Computed values

SrCd3B8O16 (P63) | r²SCAN | D_calc 5.09 g cm⁻³ | decomposition energy (negative if stable) 17 meV atom⁻¹ | cohesive energy (E_coh) 5.99 eV per atom
Y6ZrTe7 (R-3) | r²SCAN+rVV10 | calculated energy gap 0.00 eV
GdFeSc30Te16Se32 (Fmm2) | r²SCAN+rVV10 (remark: the magnetic order is undecided) | maximum local moment m_max 7.00 μ_B | magnetization 0.07 T | magnetic energy difference ΔE = E_other − E_FM (lowest-energy other order) 0.0 meV per magnetic atom
W12Po2Se11S11 (P3) | r²SCAN+D4 | formation enthalpy -0.66 eV per atom